DFT results

Task: estimate the r²SCAN+rVV10 result for La3CoTe (P63/m).
Answer: average volume of lanthanum atoms by Bader partitioning 27.9 Å^3, average volume of cobalt atoms by Bader partitioning 20.9 Å^3 and average volume of tellurium atoms by Bader partitioning 38.5 Å^3

Task: estimate the r²SCAN result for Ag<sub>5</sub>Zn<sub>4</sub>Al (P4/mmm).
Answer: average volume of silver atoms by Bader partitioning 18.6 Å^3, average volume of zinc atoms by Bader partitioning 13.1 Å^3 and average volume of aluminum atoms by Bader partitioning 10.5 Å^3

Q: What does r²SCAN give for BaAg<sub>5</sub>Ga<sub>7</sub> (Imm2)?
A: The average volume of barium atoms by Bader partitioning is 25.4 Å^3, the average volume of silver atoms by Bader partitioning is 19.2 Å^3 and the average volume of gallium atoms by Bader partitioning is 18.4 Å^3.

Q: What does r²SCAN+rVV10 give for C<sub>4</sub>H<sub>4</sub>N<sub>4</sub>O<sub>8</sub> (P-1)?
A: The average volume of carbon atoms by Bader partitioning is 7.1 Å^3, the average volume of hydrogen atoms by Bader partitioning is 5.1 Å^3, the average volume of oxygen atoms by Bader partitioning is 15.5 Å^3 and the average volume of nitrogen atoms by Bader partitioning is 6.4 Å^3.

Q: What does r²SCAN+U give for Fe10OF19 (P1)?
A: The average volume of iron atoms by Bader partitioning is 9.6 Å^3, the average volume of oxygen atoms by Bader partitioning is 14.3 Å^3 and the average volume of fluorine atoms by Bader partitioning is 13.3 Å^3.

Q: What does r²SCAN give for Ca<sub>8</sub>Cu<sub>3</sub>In<sub>4</sub>N<sub>5</sub> (Immm)?
A: The average volume of calcium atoms by Bader partitioning is 14.0 Å^3, the average volume of copper atoms by Bader partitioning is 18.2 Å^3, the average volume of indium atoms by Bader partitioning is 34.4 Å^3 and the average volume of nitrogen atoms by Bader partitioning is 17.2 Å^3.

Q: What does r²SCAN give for Zr<sub>2</sub>Rh<sub>5</sub>Si<sub>3</sub> (Cmc2<sub>1</sub>)?
A: The average volume of zirconium atoms by Bader partitioning is 12.8 Å^3, the average volume of rhodium atoms by Bader partitioning is 17.6 Å^3 and the average volume of silicon atoms by Bader partitioning is 11.8 Å^3.

Q: What does r²SCAN+U give for CaNi<sub>2</sub>O<sub>4</sub> (P2/c)?
A: The average volume of calcium atoms by Bader partitioning is 12.4 Å^3, the average volume of nickel atoms by Bader partitioning is 7.5 Å^3 and the average volume of oxygen atoms by Bader partitioning is 12.7 Å^3.

Q: What does r²SCAN give for Na<sub>5</sub>PbO<sub>4</sub> (Pmmn)?
A: The average volume of sodium atoms by Bader partitioning is 9.5 Å^3, the average volume of lead atoms by Bader partitioning is 24.8 Å^3 and the average volume of oxygen atoms by Bader partitioning is 22.1 Å^3.

Q: What does r²SCAN give for ScNiSi<sub>2</sub> (Immm)?
A: The average volume of scandium atoms by Bader partitioning is 10.8 Å^3, the average volume of nickel atoms by Bader partitioning is 15.0 Å^3 and the average volume of silicon atoms by Bader partitioning is 16.5 Å^3.

Task: estimate the r²SCAN result for CaPd<sub>2</sub>Al<sub>3</sub> (P6/mmm).
Answer: average volume of calcium atoms by Bader partitioning 13.7 Å^3, average volume of palladium atoms by Bader partitioning 27.2 Å^3 and average volume of aluminum atoms by Bader partitioning 13.1 Å^3

Task: estimate the r²SCAN result for Fe4CuZn5 (P4/mmm).
Answer: average volume of iron atoms by Bader partitioning 12.4 Å^3, average volume of copper atoms by Bader partitioning 12.4 Å^3 and average volume of zinc atoms by Bader partitioning 12.6 Å^3

Q: What does r²SCAN+rVV10 give for Rb<sub>5</sub>I<sub>4</sub>Cl (Immm)?
A: The average volume of rubidium atoms by Bader partitioning is 30.5 Å^3, the average volume of iodine atoms by Bader partitioning is 63.0 Å^3 and the average volume of chlorine atoms by Bader partitioning is 44.5 Å^3.

Q: What does r²SCAN give for Y<sub>3</sub>Mg<sub>2</sub>Pd<sub>3</sub>In (Amm2)?
A: The average volume of yttrium atoms by Bader partitioning is 16.9 Å^3, the average volume of magnesium atoms by Bader partitioning is 8.0 Å^3, the average volume of palladium atoms by Bader partitioning is 34.4 Å^3 and the average volume of indium atoms by Bader partitioning is 25.5 Å^3.

Task: estimate the r²SCAN result for Ce<sub>2</sub>MgCu<sub>2</sub> (P4/mbm).
Answer: average volume of cerium atoms by Bader partitioning 24.2 Å^3, average volume of magnesium atoms by Bader partitioning 16.4 Å^3 and average volume of copper atoms by Bader partitioning 26.1 Å^3

Q: What does r²SCAN give for PTO (PbTiO<sub>3</sub>) (Cc)?
A: The average volume of lead atoms by Bader partitioning is 24.4 Å^3, the average volume of titanium atoms by Bader partitioning is 7.4 Å^3 and the average volume of oxygen atoms by Bader partitioning is 14.3 Å^3.

Task: estimate the r²SCAN result for Ca2Pd6Zn9 (P6/mmm).
Answer: average volume of calcium atoms by Bader partitioning 14.2 Å^3, average volume of palladium atoms by Bader partitioning 21.5 Å^3 and average volume of zinc atoms by Bader partitioning 16.6 Å^3

Task: estimate the r²SCAN result for Y<sub>2</sub>Fe<sub>3</sub>Ni (R-3m).
Answer: average volume of yttrium atoms by Bader partitioning 15.1 Å^3, average volume of iron atoms by Bader partitioning 16.9 Å^3 and average volume of nickel atoms by Bader partitioning 17.7 Å^3

Task: estimate the r²SCAN result for LaRhF<sub>7</sub> (P2<sub>1</sub>/c).
Answer: average volume of lanthanum atoms by Bader partitioning 17.8 Å^3, average volume of rhodium atoms by Bader partitioning 10.5 Å^3 and average volume of fluorine atoms by Bader partitioning 15.1 Å^3

Q: What does r²SCAN+rVV10 give for Rb<sub>2</sub>GeOSeS (C2/m)?
A: The average volume of rubidium atoms by Bader partitioning is 29.6 Å^3, the average volume of germanium atoms by Bader partitioning is 12.2 Å^3, the average volume of oxygen atoms by Bader partitioning is 19.9 Å^3, the average volume of selenium atoms by Bader partitioning is 43.9 Å^3 and the average volume of sulfur atoms by Bader partitioning is 37.0 Å^3.

Task: estimate the r²SCAN+rVV10 result for C<sub>6</sub>H<sub>14</sub>S<sub>2</sub>Te (P-1).
Answer: average volume of carbon atoms by Bader partitioning 9.2 Å^3, average volume of hydrogen atoms by Bader partitioning 7.0 Å^3, average volume of tellurium atoms by Bader partitioning 35.1 Å^3 and average volume of sulfur atoms by Bader partitioning 26.8 Å^3

Q: What does r²SCAN give for V4Mo (R-3m)?
A: The average volume of vanadium atoms by Bader partitioning is 12.3 Å^3 and the average volume of molybdenum atoms by Bader partitioning is 19.4 Å^3.

Task: estimate the r²SCAN result for RuS<sub>3</sub>O<sub>9</sub> (Cc).
Answer: average volume of ruthenium atoms by Bader partitioning 12.5 Å^3, average volume of sulfur atoms by Bader partitioning 7.4 Å^3 and average volume of oxygen atoms by Bader partitioning 15.2 Å^3

Q: What does r²SCAN give for Zr<sub>2</sub>Ni<sub>3</sub>Ir<sub>3</sub> (Pmmm)?
A: The average volume of zirconium atoms by Bader partitioning is 11.4 Å^3, the average volume of nickel atoms by Bader partitioning is 12.2 Å^3 and the average volume of iridium atoms by Bader partitioning is 18.4 Å^3.